{"formula": "Lu1 O6 Y3", "sg": "C2", "xc": "DFT-r2SCAN", "Kurtz–Perry effective second-harmonic generation coefficient dKP [pm/V]": 0.14, "maximum second-order NLO coefficient d for co-polarized fundamental and SH waves [pm/V]": 0.20, "Miller's delta [pm/V]": 0.006}
{"formula": "Ga2 Te5", "sg": "Cc", "xc": "DFT-r2SCAN", "Kurtz–Perry effective second-harmonic generation coefficient dKP [pm/V]": 206, "maximum second-order NLO coefficient d for co-polarized fundamental and SH waves [pm/V]": 337, "Miller's delta [pm/V]": 0.118}
{"formula": "trigonal LaSc₃(BO₃)₄", "xc": "DFT-r2SCAN", "Kurtz–Perry effective second-harmonic generation coefficient dKP [pm/V]": 1.61, "maximum second-order NLO coefficient d for co-polarized fundamental and SH waves [pm/V]": 2.34, "Miller's delta [pm/V]": 0.103}
{"formula": "Cu2 Mg1 Si1 Te4", "sg": "I4̄2m", "xc": "DFT-r2SCAN", "Kurtz–Perry effective second-harmonic generation coefficient dKP [pm/V]": 92.4, "maximum second-order NLO coefficient d for co-polarized fundamental and SH waves [pm/V]": 126, "Miller's delta [pm/V]": 0.165}
{"formula": "Au1 S2 Sc1", "sg": "R3m", "xc": "DFT-r2SCAN", "Kurtz–Perry effective second-harmonic generation coefficient dKP [pm/V]": 30.4, "maximum second-order NLO coefficient d for co-polarized fundamental and SH waves [pm/V]": 41.2, "Miller's delta [pm/V]": 0.043}
{"formula": "BiScO3", "sg": "R3m", "xc": "DFT-r2SCAN", "Kurtz–Perry effective second-harmonic generation coefficient dKP [pm/V]": 7.37, "maximum second-order NLO coefficient d for co-polarized fundamental and SH waves [pm/V]": 9.01, "Miller's delta [pm/V]": 0.136}
{"formula": "As1 Cs1 F4", "sg": "P2₁", "xc": "DFT-r2SCAN", "Kurtz–Perry effective second-harmonic generation coefficient dKP [pm/V]": 0.29, "maximum second-order NLO coefficient d for co-polarized fundamental and SH waves [pm/V]": 0.49, "Miller's delta [pm/V]": 0.186}
{"formula": "Se1 Te3 Zn4", "sg": "P4̄3m", "xc": "DFT-r2SCAN", "Kurtz–Perry effective second-harmonic generation coefficient dKP [pm/V]": 36.9, "maximum second-order NLO coefficient d for co-polarized fundamental and SH waves [pm/V]": 50.5, "RI": 2.744, "Miller's delta [pm/V]": 0.133}
{"formula": "half-Heusler LuNiSb", "sg": "F-43m", "xc": "DFT-r2SCAN", "Kurtz–Perry effective second-harmonic generation coefficient dKP [pm/V]": 183, "maximum second-order NLO coefficient d for co-polarized fundamental and SH waves [pm/V]": 250, "RI": 4.094, "Miller's delta [pm/V]": 0.047}
{"formula": "Br1 Cs1 O3", "sg": "R3m", "xc": "DFT-r2SCAN", "Kurtz–Perry effective second-harmonic generation coefficient dKP [pm/V]": 1.01, "maximum second-order NLO coefficient d for co-polarized fundamental and SH waves [pm/V]": 1.32, "Miller's delta [pm/V]": 0.200}
{"formula": "Ga2 Ge1 Se1", "sg": "I4̄2d", "xc": "DFT-r2SCAN", "Kurtz–Perry effective second-harmonic generation coefficient dKP [pm/V]": 143, "maximum second-order NLO coefficient d for co-polarized fundamental and SH waves [pm/V]": 196, "Miller's delta [pm/V]": 0.099}
{"formula": "La1 O6 Pd1 Sb1", "sg": "P312", "xc": "DFT-r2SCAN", "Kurtz–Perry effective second-harmonic generation coefficient dKP [pm/V]": 7.72, "maximum second-order NLO coefficient d for co-polarized fundamental and SH waves [pm/V]": 11.2, "Miller's delta [pm/V]": 0.125}
{"formula": "Te5 Zr1", "sg": "Cm", "xc": "DFT-r2SCAN", "Kurtz–Perry effective second-harmonic generation coefficient dKP [pm/V]": 438, "maximum second-order NLO coefficient d for co-polarized fundamental and SH waves [pm/V]": 1009, "Miller's delta [pm/V]": 0.050}
{"formula": "BaSrSi4O4N4", "sg": "P1", "xc": "DFT-r2SCAN", "Kurtz–Perry effective second-harmonic generation coefficient dKP [pm/V]": 0.67, "maximum second-order NLO coefficient d for co-polarized fundamental and SH waves [pm/V]": 1.06, "Miller's delta [pm/V]": 0.050}
{"formula": "hexagonal BiPO4", "sg": "P3121", "xc": "DFT-r2SCAN", "Kurtz–Perry effective second-harmonic generation coefficient dKP [pm/V]": 0.65, "maximum second-order NLO coefficient d for co-polarized fundamental and SH waves [pm/V]": 0.95, "Miller's delta [pm/V]": 0.047}
{"formula": "KNbO3", "sg": "Amm2", "xc": "DFT-r2SCAN", "Kurtz–Perry effective second-harmonic generation coefficient dKP [pm/V]": 14.7, "maximum second-order NLO coefficient d for co-polarized fundamental and SH waves [pm/V]": 20.2, "Miller's delta [pm/V]": 0.249}